When Mg-site Ca in SrMgTiPt₂ in I4̄m2, No. 119 (substitution level 1/5) is calculated with HSE06 (remark: doubtful: it includes the strain energy of another functional's geometry), the substitution energy is 0.88 eV.
We ran HSE06 on Li-site Mg (site 1 of 2) in Li₂ZnGeSe₄ in Pc, No. 7 (substitution level 1/8) (remark: doubtful: it includes the strain energy of another functional's geometry) and found that its substitution energy is 1.04 eV.
When Si-site Al (site 9 of 10) in SnGeSi₁₀ in P3m1, No. 156 (substitution level 1/40) is calculated with BEEF-vdW (remark: doubtful: it includes the strain energy of another functional's geometry), the substitution energy is 0.25 eV.
We ran PBEsol on Ca substituting for Sr (12-fold site) in Sr9In3O2 in P-3m1 (1 in 18) and found that its substitution energy is -0.13 eV.
When Ni-site Al in Sr₂NiCuSb₂ in P6̄m2, No. 187 (substitution level 1/4) is calculated with PBEsol, the substitution energy is 0.00 eV.
We ran vdW-DF-C09 on Rh-site Ir in RhTe₆I₃ in R3̄c, No. 167 (substitution level 1/4) (remark: doubtful: it includes the strain energy of another functional's geometry) and found that its substitution energy is 0.61 eV.
We ran r²SCAN on Au substituting for Ag in FePd9Ag2 in P4/mmm (1 in 4) and found that its substitution energy is -0.20 eV.
When Ru-site Rh in TaRuNi₄ in F4̄3m, No. 216 (substitution level 1/4) is calculated with r²SCAN, the substitution energy is -0.61 eV.
We ran LDA on Ag-site W in Ag₂CdGeS₄ in Pmn2₁, No. 31 (substitution level 1/8) (remark: doubtful: it includes the strain energy of another functional's geometry) and found that its substitution energy is 2.28 eV.
We ran r2SCAN+SOC on Cu-site Zn (next to 3 Cu and 3 Si) in Ca₂Cu₄SiGe in P3̄m1, No. 164 (substitution level 1/16) (remark: doubtful: it includes the strain energy of another functional's geometry) and found that its substitution energy is 0.14 eV.
When O-site Ge (site 7 of 9) in Ba₂V₃O₉ in P2₁, No. 4 (substitution level 1/18) is calculated with optB86b-vdW (remark: doubtful: it includes the strain energy of another functional's geometry), the substitution energy is 5.99 eV.
When Ag-site Pd (next to 3 In and 6 Sr) in SrAgIn in P31m, No. 157 (substitution level 1/9) is calculated with r2SCAN+SOC (remark: doubtful: it includes the strain energy of another functional's geometry), the substitution energy is -0.77 eV.
When Sc-site Zr (site 1 of 3) in ordered Sc₀.₅Al₀.₅N in P4mm, No. 99 (substitution level 1/12) is calculated with PBEsol, the substitution energy is 0.53 eV.
We ran r²SCAN on Rh-site Au (site 2 of 2) in NbRh in P2/m, No. 10 (substitution level 1/12) and found that its substitution energy is 0.46 eV.
When O-site N in infinite-layer CaCuO₂ (substitution level 1/16) is calculated with PBEsol, the substitution energy is 4.36 eV.
We ran r²SCAN on O-site N (5-fold site) in Sr₂ZnTeO₆ in C2/m, No. 12 (substitution level 1/24) and found that its substitution energy is 5.09 eV.
We ran r2SCAN+SOC on Cd substituting for Mg in MgLa2Y in C2/m (1 in 8) (remark: doubtful: it includes the strain energy of another functional's geometry) and found that its substitution energy is -0.53 eV.
When Sc-site Mg in ScPtGa in P6̄m2, No. 187 (substitution level 1/12) is calculated with MACE-MPA-0 (machine-learned potential), the substitution energy is 1.04 eV.
When Sc substituting for Bi in Bi2Ge3O9 in P63/m (1 in 4) is calculated with r2SCAN+rVV10, the substitution energy is -4.96 eV.
We ran r2SCAN+rVV10 on Sc substituting for Ta in Ta2SnO6 in C2/c (1 in 8) (remark: doubtful: it includes the strain energy of another functional's geometry) and found that its substitution energy is 1.06 eV.
We ran r²SCAN on Al substituting for Cd in CsAgCdTe2 in I-4m2 (1 in 5) and found that its substitution energy is 1.19 eV.
When N-site O (site 4 of 4) in YScN₂ in Cmmm, No. 65 (substitution level 1/24) is calculated with PBEsol, the substitution energy is -3.39 eV.
When Cl-site Te in trigonal Na₃InCl₆ in P3̄1c, No. 163 (substitution level 1/24) is calculated with r²SCAN, the substitution energy is 3.17 eV.
We ran r²SCAN on Ir-site Co in Ti₆IrPd in Pm3̄, No. 200 (substitution level 1/4) and found that its substitution energy is 2.24 eV.
We ran r2SCAN+D4+SOC on Ga-site In (site 3 of 6) in Ga₆AlP₆As in R3m, No. 160 (substitution level 1/18) (remark: doubtful: it includes the strain energy of another functional's geometry) and found that its substitution energy is 0.42 eV.
We ran MACE-MPA-0 (machine-learned potential) on Ba substituting for La in Ca2LaAl9 in R-3m (1 in 4) and found that its substitution energy is 0.94 eV.
We ran r2SCAN+SOC on C-site N (next to 4 Ta and 2 W) in Ta₅WC₆ in C2/m, No. 12 (substitution level 1/18) (remark: doubtful: it includes the strain energy of another functional's geometry) and found that its substitution energy is -0.90 eV.
We ran r2SCAN+D3(BJ) on Nb-site Ca in Nb₃Te₄ in P6₃/m, No. 176 (substitution level 1/12) and found that its substitution energy is -0.93 eV.
We ran MS0 on Sb substituting for Nb in Zr3NbC2N2 in P-6m2 (1 in 4) (remark: doubtful: it includes the strain energy of another functional's geometry) and found that its substitution energy is 6.66 eV.
When Ge-site Bi (site 2 of 3) in ordered Sn₀.₅Ge₀.₅Se in P3m1, No. 156 (substitution level 1/9) is calculated with PBEsol, the substitution energy is 0.32 eV.
When O-site S (1-fold site) in Sn₃PO₄F₃ in P1, No. 1 (substitution level 1/12) is calculated with r2SCAN+rVV10, the substitution energy is 3.05 eV.
When Cd substituting for Ca (4-fold site) in Ca5Sn3H in Fmmm (1 in 20) is calculated with HSE06 (remark: doubtful: it includes the strain energy of another functional's geometry), the substitution energy is 0.66 eV.